clean (111) surface of bixbyite In2O3, reaction InCl3(CO)2* + 3 H* (on O) → In vacancy holding 3 H + InCl3(CO)2(g) at a top In atom (originally bonded to 5 O), 1.78 nm² slab cell by RPBE//r2SCAN+rVV10 (remark: not checked against measurements; a state may be metastable) -> desorption energy of the etch product 0.70 eV
Cu (copper) (Fm-3m, #225), pair of substitutional In and Pt atoms on the Cu sublattice, 4.41 Å pair in a 108-site cell, parent sites 4.37 Å apart, 2 host atoms common to both first shells by PBEsol on rescaled r2SCAN geometries (remark: the same calculation in r2SCAN missed its lab check on indium's pairs in Cu and Ag) -> binding energy (positive if they attract) 0.015 eV
H/Si0.5Ge0.5(100)-(2×1) with 1 H on every dimer atom, reaction Si-H* + WF6 → Si-WF5* + HF (ligand exchange on a hydrogen-ended surface), in-plane supercell area 1.22 nm² by HSE06-D3(BJ)//r2SCAN+rVV10 (remark: not checked against measurements; one random arrangement of the alloy) -> adsorption energy before reaction (negative if bound) -0.41 eV, reaction energy (from the separated reactants to the separated products) 0.63 eV, reaction energy (from the separated reactants to the adsorbed products, before desorption) 0.53 eV, desorption energy of the gaseous product 0.10 eV
β-Si3N4(0001) with 6.0 NH2 and 6.0 NH per nm², reaction N-Hf(NEtMe)3* + NH3 → N-Hf(NH2)(NEtMe)2* + HNEtMe (co-reactant's ligand exchange; following N-H* + Hf(NEtMe)4 → N-Hf(NEtMe)3* + HNEtMe; the grafted Hf is bonded to one NH and one NH2 of the surface), 1.50 nm² cell by transition-state theory on rev-vdW-DF2//r2SCAN+rVV10 (remark: r2SCAN+rVV10 missed its lab check on barriers) -> log10 of the rate of crossing the barrier in s⁻¹ (from the gas at 1 Torr, per free site, 100 °C) -1.1, log10 of the rate of crossing the barrier in s⁻¹ (from the gas at 1 Torr, per free site, 200 °C) -0.4, log10 of the rate of crossing the barrier in s⁻¹ (from the gas at 1 Torr, per free site, 300 °C) 0.1, log10 of the rate of crossing the barrier in s⁻¹ (from the gas at 1 Torr, per free site, 400 °C) 0.5, log10 of the rate constant of crossing the barrier in s⁻¹ (from the adsorbed state, 100 °C) 2.0, log10 of the rate constant of crossing the barrier in s⁻¹ (from the adsorbed state, 200 °C) 4.3